{"formula": "single layer of SnS-type GeSe", "case": "uniform polarization reversal at fixed lattice", "xc": "LDA", "remark": "not checked against measurements", "switching energy barrier [meV per 4-atom cell]": 19.87}
{"formula": "single-layer SnS sheet with the SnS-type lattice", "case": "at +4% strain along the armchair axis with the other axis held, uniform polarization reversal at fixed lattice", "xc": "r2SCAN+rVV10", "remark": "not checked against measurements", "switching energy barrier [meV per 4-atom cell]": 171.06}